B2GP-PLYP-D3(BJ)//ωB97X-D3(BJ) run on gaseous HfCpMe, name: (cyclopentadienyl)(methyl)hafnium finished: electronic energy of the triplet relative to the singlet = 0.14 eV
B2GP-PLYP-D3(BJ)//ωB97X-D3(BJ) run on gaseous Hf(NH2)⁺, singlet, cation of: amidohafnium finished: electronic energy of the triplet relative to the singlet = 0.39 eV
r2SCAN-D4//ωB97X-D3(BJ) run on gaseous HfH2, name: hafnium dihydride finished: electronic energy of the triplet relative to the singlet = 0.12 eV
r2SCAN-D4//ωB97X-D3(BJ) run on gaseous Sc(NH2)2⁻, singlet, anion of: diamidoscandium finished: electronic energy of the triplet relative to the singlet = 0.26 eV
PBE0-D3(BJ)//ωB97X-D3(BJ) run on gaseous IrMeF3⁺, singlet, cation of: trifluoro(methyl)iridium finished: electronic energy of the triplet relative to the singlet = 0.12 eV
ωB97M-V//ωB97X-D3(BJ) run on gaseous IrHCl3⁺, singlet, cation of: trichlorohydridoiridium finished: electronic energy of the triplet relative to the singlet = 0.34 eV
ωB97M-V//ωB97X-D3(BJ) run on gaseous RuO2(OH)⁻, singlet, anion of: hydroxodioxoruthenium finished: electronic energy of the triplet relative to the singlet = 0.43 eV
PBE0-D3(BJ)//ωB97X-D3(BJ) run on gaseous Rh(NH2)(OAc)2, name: bis(acetato)(amido)rhodium finished: electronic energy of the triplet relative to the singlet = 0.25 eV
B2GP-PLYP-D3(BJ)//ωB97X-D3(BJ) run on gaseous HfHF2⁻, singlet, anion of: difluorohydridohafnium finished: electronic energy of the triplet relative to the singlet = 0.64 eV
B2GP-PLYP-D3(BJ)//ωB97X-D3(BJ) run on gaseous WF3⁺, singlet, cation of: tungsten trifluoride (remark: a ground state's spin is unsure) finished: electronic energy of the triplet relative to the singlet = -0.05 eV
ωB97M-V//ωB97X-D3(BJ) run on gaseous LaCp, name: (cyclopentadienyl)lanthanum (remark: a ground state's spin is unsure; spin-contaminated) finished: electronic energy of the triplet relative to the singlet = 0.10 eV
PBE0-D3(BJ)//ωB97X-D3(BJ) run on gaseous La(NH2)2⁻, singlet, anion of: diamidolanthanum finished: electronic energy of the triplet relative to the singlet = 0.36 eV
ωB97M-V//ωB97X-D3(BJ) run on gaseous Nb(OMe)3, name: trimethoxoniobium finished: electronic energy of the triplet relative to the singlet = 0.34 eV
r2SCAN-D4//ωB97X-D3(BJ) run on gaseous Rh(C4H6)⁻, singlet, anion of: (butadiene)rhodium (remark: a ground state's spin is unsure) finished: electronic energy of the triplet relative to the singlet = -0.14 eV
ωB97M-V//ωB97X-D3(BJ) run on gaseous IrMeF⁻, singlet, rearranged, anion of: fluoro(methyl)iridium (remark: a ground state's spin is unsure) finished: electronic energy of the triplet relative to the singlet = -0.08 eV
r2SCAN-D4//ωB97X-D3(BJ) run on gaseous ZrCl(NMe2)2⁻, singlet, anion of: chlorobis(dimethylamido)zirconium finished: electronic energy of the triplet relative to the singlet = 0.13 eV